First-principles data

| crystal | symmetry | theory | result |
|---|---|---|---|
| C13H7CdNO5 | P-1 | r2SCAN+rVV10 | effective mass of electrons (5° from the normal to the a–c plane) 2.7 m_e; electron effective mass at 17° from [10−1] 9.5 m_e; electron effective mass at 7° from [101] 12 m_e |
| NaBa3SbO6 | R-3c | r2SCAN | in-plane electron effective mass m*_ab 0.51 m_e; electron effective mass along c 0.37 m_e |